Computed values

monoclinic SnPtS$_3$Se (No. 8), As$_{Se}$ center (next to 3 Sn), 1-in-6 replacement / r²SCAN+D3(BJ)-ATM+SOC (remark: doubtful: it includes the strain energy of another functional's geometry) / substitution energy 1.85 eV
tetragonal BaMgZnGa$_2$ intermetallic (No. 119) / r²SCAN+D3(BJ) / DOS near E$_F$ (about ±0.4 eV) 0.448 states/eV per atom
hexagonal calcium palladium nickel boride CaPdNi$_3$B (No. 191), Va$_{Pd}$ (q = 0) center, supercell of 36 atoms / r2SCAN meta-GGA / mean outward displacement of first-shell atoms from the defect site -0.021 Å / displacement d$_{max}$ of the most displaced host atom 0.205 Å
pilsenite (Bi4Te3) (R-3m), Ge substituting for Bi (6-fold site), 1 in 16 / HSE06 hybrid DFT / substitution energy 0.44 eV
monoclinic yttrium scandium aluminum nitride YSc$_3$Al$_2$N$_6$ (No. 12), Al$_{Sc}$ (q = 0) center (site 2 of 2), 36-atom host supercell, chemical potentials taken from the elemental phases / r2SCAN meta-GGA / defect formation energy 2.16 eV
monoclinic Ti$_3$NbC$_2$N$_2$ (No. 6), Nb$_{Ti}$ (q = 0) center (site 2 of 4), 32-atom host supercell, chemical potentials taken from the elemental phases / HSE06 hybrid DFT (remark: doubtful: it includes the strain energy of another functional's geometry) / defect formation energy 1.19 eV
monoclinic Mg$_2$Au$_2$Ag$_3$ intermetallic (No. 12), (100) surface, 13.2 Å thick film / DFT-LDA (remark: doubtful: it includes the strain energy of another functional's geometry) / surface energy σ 1.53 J m-2
ZrSn2S3Se3 (P3m1), Cl substituting for S (site 3 of 3), 1 in 12 / DFT-LDA / calculated ε(lowest unoccupied) − ε(highest occupied) 0.000 eV
VNiGa (P63/mmc), (11-20) surface, 6.2 Å film / MACE-MPA-0 (machine-learned potential) / surface energy σ 1.71 J m-2
tetragonal lanthanum titanium antimonide LaTiSb$_2$ (No. 129) / HSE06 hybrid DFT / DOS near E$_F$ (about ±0.2 eV) 0.512 states/eV per atom
cubic diyttrium carbide(001) surface (No. 227), 12.8 Å thick film / DFT (PBEsol) / DOS near E$_F$ (about ±0.2 eV) 0.948 states/eV per atom
triclinic Ga$_5$AlPSb$_5$ (No. 1), Li$_{i}$ (q = 0) center, 24-atom host supercell, chemical potentials taken from the elemental phases / MACE-MPA-0 (machine-learned potential) / defect formation energy -0.45 eV
orthorhombic hafnium zirconium aluminum nitride HfZr$_2$AlN (No. 63) / PET-OMAD-S (machine-learned potential) / atomic volume 16.9 Å³/atom
monoclinic tin germanide SnGe$_3$ (No. 12) / r²SCANh / calculated width of the largest electronic gap close to E$_F$ 0.238 eV / calculated ε(lowest unoccupied) − ε(highest occupied) 0.238 eV
rhombohedral In$_6$AlP$_5$Sb$_2$ (No. 160) / r²SCAN+rVV10 / E$_f$ -0.27 eV per atom
In3GaAl2As6 (Cm), neutral Ga-on-Al antisite (site 1 of 2), 36-atom cell, from the pure elements / HSE06 hybrid DFT (remark: doubtful: it includes the strain energy of another functional's geometry) / defect formation energy 0.35 eV